Within DD-r2SCAN, Zn on Si's site in Si2N2O (Cmc21) (net spin 2 μB at charge 0 and 1 μB at charge -1, in a metastable form at charge -1) (remark: such values missed their lab check) is found to have a PL FWHM (0 K, electron capture, initial charge 0) of 0.66 eV and a 0 K emission peak width (FWHM) for capture of a VBM hole by the -1 charge state of 0.61 eV. Within HISS, a regular In-O bond near the interface of amorphous Al2O3 on bixbyite In2O3(001) (0.3 Å into the amorphous Al2O3 from interface 1, total charge 0, reaction: In-O + H2 → In-H + H-O) (remark: one path at one site in one model; the bonds that change differ from those named; the products have a lower arrangement; not checked against measurements) is found to have an energy change from the isolated neutral site and gaseous H<sub>2</sub> to the final state of 0.69 eV. Within rev-vdW-DF2//r2SCAN+rVV10, the reaction N(surface) + 3 HF(g) → 3 F(surface) + NH3(g) on originally adsorbate-free β-Si<sub>3</sub>N<sub>4</sub>(10-10) with 2.3 × 10¹⁴ N atoms/cm² each replaced by 3 F (periodic surface cell, 1.32 nm² in area) (remark: not checked against measurements; a rebuilt layer, which a real surface needn't reach) is found to have a coverage-averaged reaction energy, 0 → this coverage of -6.96 eV and an avg. reaction energy, initial coverage 1.5 nm⁻², final coverage as stated of -6.34 eV. Within r2SCAN+rVV10, a neutral Ge atom on Si's site in clean Si(001)-(2×1) surface with As as the topmost atomic layer (slab model with a 2.36 nm² lateral cell) is found to have a mean length of the Ge atom's bonds to the host (in the ninth atomic layer) of 2.39 Å.